First-principles data

* Cs3CeSb2Te6 [C2/m]: r²SCAN+rVV10 average electron effective mass 4.00 m_0
* sodium strontium arsenide NaSrAs [P-62m]: r²SCAN+rVV10 average electron effective mass 0.18 m_0
* RbY2CuS4 [Cmcm]: DFT (r2SCAN) average electron effective mass 0.68 m_0
* Bi2Te2Se [P21/m]: r²SCAN+rVV10 average electron effective mass 0.17 m_0
* KPb2UCl8 [P2/m]: r²SCAN+U average electron effective mass 0.86 m_0
* copper iodide CuI [P3m1]: r²SCAN+rVV10 average electron effective mass 0.25 m_0; vs expt.: CuI (F-43m): electron mass = 0.3 m_e (from emission band temperature shift, exciton-electron collision emission)
* gadolinium bismuth telluride GdBiTe3 [R3m]: r²SCAN+rVV10 average electron effective mass 0.91 m_0
* UGeTe4 [Cmc21]: r²SCAN+rVV10 average electron effective mass 6.70 m_0